DFT results

LaCoSi3 in Cmmm by r²SCAN → closest Co–Si contact distance 2.29 Å, closest La–Si contact distance 3.07 Å